Crystal & Symmetry & Case & Functional & Remark & Result \\
\hline
HgMg3S3Se & R3m & - & B3LYP & without LO-TO splitting & highest optical phonon frequency at Γ 380 cm-1 \\
C1 S2 & R$\bar{3}$c & at 4 GPa & rVV10 & - & volume per atom 20.0 A^3/atom \\